Computed values

[r2SCAN+rVV10] I6 Pd1 Tl4 in P4/mnc, (100)-oriented surface: surface energy σ = 0.31 J m-2
[r2SCAN+rVV10] Bi2 La3 Se4 Sr3 in P-3m1, (01-13)-oriented surface: surface energy σ = 0.70 J m-2
[r²SCAN] F6 Ga1 Li1 Tl2 in Fm-3m, (331)-oriented surface: surface energy σ = 0.32 J m-2
[r2SCAN+rVV10] Cu3 P1 S2 Se2 in Pmn21, (010)-oriented surface: surface energy σ = 0.46 J m-2
[r²SCAN] cubic boron arsenide, (110)-oriented surface: surface energy σ = 1.60 J m-2
[r²SCAN] AlSi2As in R3m, (0001) surface (remark: may be polar): surface energy σ = 1.22 J m-2
[r²SCAN] Cs1 Sc2 Te4 in P2/m, (001)-oriented surface: surface energy σ = 0.17 J m-2
[r²SCAN] C1 Ga2 Mo2 in P63/mmc, (20-21)-oriented surface: surface energy σ = 1.69 J m-2
[r²SCAN] Al6 La5 Nd1 O18 in P321, (10-10)-oriented surface: surface energy σ = 1.60 J m-2
[r²SCAN] TiV2C3 in C2/m, (10-1) surface: surface energy σ = 1.48 J m-2
[r2SCAN+U] Cu1 La1 O3 in Cmme, (011)-oriented surface: surface energy σ = 0.74 J m-2
[r²SCAN] Ir1 Pt1 Sb3 in R-3, (0001)-oriented surface: surface energy σ = 0.90 J m-2